First-principles data

| Formula | Space group | Case | Method | Highest spin magnetic moment among all atomic sites [Bohr magnetons] |
|---|---|---|---|---|
| Ba4La2Ni6O13 | Fmmm | - | DFT-r2SCAN | 1.600 |
| FeMnO3 | R3c | P = 12 GPa | DFT-PBEsol | 2.179 |